Computed values

r²SCAN run on Zr4C2PO (space group No. 166) finished: computed band gap = 0.00 eV